Simulation summary

wurtzite zinc oxide (P6_3mc, No. 186), complex formed by a S-for-O substitution and interstitial Li (S_O–Li_i), charge +1, atom: Li with 3 O at 1.93 to 1.94 Å, 6 Zn at 2.42 to 2.50 Å and 1 S at 2.57 Å, part of the defect by r2SCAN → QTAIM atomic charge of Li in the ground state 0.84 e
one Li adatom on unsupported graphene with a four-atom hole (a C and its three first neighbours) whose 6 dangling bonds are each passivated by one H, in its adsorbed configuration by r2SCAN+rVV10 → Bader charge of Li 0.90 e, atomic moment of lithium by Hirshfeld analysis 0.00 μ_B, total magnetization 1 μ_B, closest Li–C distance 2.17 Å
Al3Sc (Pm-3m), Li migration by the vacancy mechanism, on Al's site, paired with a vacancy of Al by r2SCAN → Bader atomic charge of lithium in the transition-state configuration 0.83 e, local magnetic moment on Li in the transition state 0.0 μ_B, V_rel (saddle point) 5.3 Å^3, d_min(Li-Al) at the TS 2.81 Å, d_min(Li-Sc) at the TS 2.93 Å
W (Im-3m), Li on W's site by r2SCAN → Bader charge on Li 0.83 e, atomic magnetic moment of lithium 0.0 μ_B, relaxation volume -2.4 Å^3, nearest Li–W separation 2.75 Å
Li on Ta's site in amorphous Ru50Ta50, mean over sites by r2SCAN (remark: a learned potential made the glass) → Bader charge of Li 0.83 e, Bader volume of Li 3.1 Å^3, on-site magnetic moment of Li 0.0 μ_B, nearest-neighbour distance from Li 2.59 Å
cubic silicon (Si) (Fd-3m, No. 227), interstitial Li at the extrinsic stacking fault on (111), charge state +1 by r2SCAN (VASP) → Bader partial charge of lithium at the most energetically favourable position within or adjacent to the fault 0.9 e, minimum Li–Si separation for the most stable site at or adjacent to the fault 2.568 Å, QTAIM charge of Li at a site remote from the fault 0.8 e, shortest Li–Si bond length far from the fault 2.438 Å
one Li atom on suspended single-layer 1H-WS2 with a vacancy cluster of one W plus its six nearest-neighbour S atoms, in its adsorbed configuration by r2SCAN+rVV10 → Bader charge of Li 0.88 e, atomic moment of lithium by Hirshfeld analysis 0.09 μ_B, total magnetization 5 μ_B, closest Li–W distance 3.15 Å
Li/1H-TaS2 monolayer with one upper-face S monovacancy (one Li atom, no substrate), adatom site after deposition from below by rev-vdW-DF2 → Bader charge of Li 0.90 e, atomic moment of lithium by Hirshfeld analysis 0.00 μ_B, total magnetization 0 μ_B, closest Li–S distance 2.38 Å, closest Li–Ta distance 2.98 Å
interstitial Li in amorphous Ta3N5, charge state +1, averaged over cells by r2SCAN (remark: a learned potential made the glass) → Q_Bader(Li) at the saddle point of the migration path 0.86 e, transition-state total magnetic moment for migration 0 μ_B, shortest interatomic distance to Li at the migration transition state 1.86 Å, E_strain of the glass (transition state of migration) 0.85 eV
isolated Li atom dissolved interstitially in a-C:H (H atomic fraction 36%), charge state 0, averaged over cells by r2SCAN (remark: the glass is a bond-switching model; charge or spin leaves the guest in some cells) → atoms-in-molecules charge of Li in the pre-migration state 0.88 e, N↑ − N↓ in the initial state of migration 1 μ_B, minimum Li–neighbour separation at the beginning of the migration path 2.06 Å, network deformation energy of the glass in the initial configuration of the diffusion hop 0.46 eV
tetragonal copper dialuminide (CuAl2) (I4/mcm, No. 140), vacancy-mediated migration of Li, Al-site substitutional–vacancy pair, vacancy also on the Al site by r2SCAN → Bader atomic charge of lithium in the transition-state configuration 0.85 e, local magnetic moment on Li in the transition state 0.0 μ_B, V_rel (saddle point) -5.6 Å^3, d_min(Li-Cu) at the TS 2.60 Å, d_min(Li-Al) at the TS 2.84 Å
one Li atom on free-standing monolayer 1H-WSe2 with two Se vacancies, one in each face and as close as they can be, where it lands by r2SCAN+rVV10 → Bader charge of Li 0.91 e, atomic moment of lithium by Hirshfeld analysis 0.01 μ_B, total magnetization 1 μ_B, closest Li–W distance 2.92 Å
trigonal ditantalum nitride (Ta2N) (P-31m, No. 162), interstitial Li (Li_i) by r2SCAN → Bader charge on Li 0.73 e, atomic magnetic moment of lithium 0.0 μ_B, relaxation volume 6.5 Å^3, nearest Li–N separation 2.18 Å, nearest Li–Ta separation 2.23 Å